First-principles data

According to DFT-HSE06, orthorhombic La₂AuAg₃ in Pmm2, no. 25 has a computed band gap of 0.00 eV.

According to DFT-r2SCAN, MgNiO2 in P4/mmm has a volume of 9.2 Å³/atom.

At the PET-MAD-S 1.6 (machine-learned potential) level, tetragonal BaCu₂SiS₄ in I4̄2m, no. 121 shows a lowest optical phonon at the zone centre (negative if imaginary) of 40.12 cm⁻¹.

At the DFT-PBEsol level, hexagonal CaRh₃Ga₂ in P6/mmm, no. 191 shows a volume of 16.8 Å³/atom.

According to DFT-r2SCAN, cubic Lu₃Zr in Pm3̄m, no. 221 has a computed band gap of 0.00 eV.

At the DFT-HSE06 level, monoclinic BaSrHf₃Se₈ in Cm, no. 8 shows a lowest optical phonon at the zone centre (negative if imaginary) of 50.32 cm⁻¹.

At the MACE-MPA-0 (machine-learned potential) level, rhombohedral LaCuZn₂ in R3m, no. 160 shows a volume of 20.6 Å³/atom.

At the DFT-r2SCAN level, MgHg4S4Se in R3m (+1.6% biaxial strain in the (0001) plane) shows a volume of 26.5 Å³/atom.

According to DFT (LDA), tetragonal Zr₃Pd₄Bi₂As₂ in I4̄2m, no. 121 has a volume of 21.5 Å³/atom.

According to rev-vdW-DF2, orthorhombic Cu₂SnS₂Se in Imm2, no. 44 (remark: doubtful: it includes the strain energy of another functional's geometry) has a formation energy of -0.38 eV/atom.

At the MACE-MPA-0 (machine-learned potential) level, orthorhombic TaIr in Cmmm, no. 65 (cell parameters taken from VIr) shows a lowest optical phonon at the zone centre (negative if imaginary) of 67.77 cm⁻¹.

According to PBEsol+D3, tetragonal Cd₂AsI in I4̄2d, no. 122 has a lowest optical phonon at the zone centre (negative if imaginary) of 12.41 cm⁻¹.

According to DFT-HSE06, AgTlTe in Pnma (+0.8% biaxial strain in the (001) plane) has a computed band gap of 1.19 eV.

According to r²SCAN+rVV10, hexagonal Co₄PtNi in P6/mmm, no. 191 (under an applied pressure of 3 GPa) has a volume of 11.5 Å³/atom.

According to HISS, hexagonal LuSc₃B₈ in P6/mmm, no. 191 has a volume of 10.2 Å³/atom.

According to mBEEF, hexagonal YNiSb in P6₃/mmc, no. 194 (cell parameters taken from YNiAs) has a magnetic moment of 0.00 μB/atom.

According to PET-OMat-S (machine-learned potential), orthorhombic Ga₅PAs₂Sb₂ in Imm2, no. 44 has a bulk modulus of 54 GPa.

At the AM05 level, rhombohedral Ca₂MgSi₃ in R3̄m, no. 166 shows a volume of 19.4 Å³/atom.

At the DFT-PBEsol level, cubic V₂MoCr in F4̄3m, no. 216 (+3% (001) biaxial strain) shows a volume of 13.5 Å³/atom.

At the MACE-MPA-0 (machine-learned potential) level, zinc silicate-II shows a lowest optical phonon at the zone centre (negative if imaginary) of 101.7 cm⁻¹.

According to DFT (LDA), trigonal TiVTaS₆ in P3m1, no. 156 has a magnetic moment of 0.08 μB/atom.

According to SevenNet-0 (machine-learned potential), PbO2 in Pnma has a lowest optical phonon at the zone centre (negative if imaginary) of 47.31 cm⁻¹.

In experiments on BeSe (zincblende, F-43m), the smallest direct gap is 5.5 eV (direct gap at zone centre). According to M11, wurtzite beryllium selenide has a computed smallest direct gap of 9.565 eV.

According to WC, orthorhombic NbVNi₂ in Imma, no. 74 (remark: doubtful: it includes the strain energy of another functional's geometry) has an energy of mixing from NbNi and VNi in the P4/nmm structure of 35.65 meV/atom.